DFT results

Q: What does DFT-r2SCAN give for CdCa4Ba [P4/mmm] (+3% biaxial strain in the (001) plane) (remark: without LO-TO splitting)?
A: The highest phonon wavenumber at q = 0 (without LO–TO splitting) is 175 cm⁻¹.